DFT results

formula & space group & theory & opposite-spin valence band edge below the VBM [eV] & opposite-spin CBM relative to the overall CBM [eV] \\
\hline
RbKCrS3 & C2/c & r2SCAN+rVV10 & 0.09 & 1.37 \\